Computed values

[r2SCAN+rVV10 on r2SCAN geometries] unsupported monolayer graphene, one impact of a neutral 5 eV Cl atom, incident along the normal, aimed at a point 0.1 Å from the highest C atom, on a line that passes 0.10 Å from C at the top and 1.36 Å from C at the top, slab at 0 K, at the moment of the greatest force on the projectile (remark: not checked against measurements; one trajectory, not a mean): PE vs. resting slab + distant projectile = 2.76 eV
[PBEsol on r2SCAN geometries] bare a-Al2O3, one impact of a neutral 35 eV Ar atom, 0° incidence, aimed 0.1 Å from the midpoint of the widest opening between the uppermost atoms, line of flight 0.60 Å from an O atom lying 1.6 Å beneath the top and 1.78 Å from an Al atom lying 1.7 Å beneath the top, T_slab = 0 K, at the force maximum on the projectile (remark: not checked against measurements; one trajectory, not a mean; a learned potential made the glass): PE vs. resting slab + distant projectile = 10.27 eV
[PBEsol on r2SCAN geometries] initially clean W(110) carrying 14.2 F per square nanometre, one impact of a neutral 25 eV Ar atom, impinging along the normal 0.1 Å from the top atom (F), path 0.08 Å from F raised 1.6 Å above the top and 1.37 Å from W at the top, 0 K substrate, snapshot at maximum force on the projectile (remark: not checked against measurements; one trajectory, not a mean): PE vs. resting slab + distant projectile = 10.24 eV
[r2SCAN+rVV10 on r2SCAN geometries] WS2 in the monolayer limit, one impact of a neutral 15 eV Ar atom, incident along the normal, aimed at a point 0.1 Å from the highest W atom, on a line that passes 1.77 Å from S at the top and 1.80 Å from S at the top, slab at 0 K, at the moment of the greatest force on the projectile (remark: not checked against measurements; one trajectory, not a mean): PE vs. resting slab + distant projectile = 9.17 eV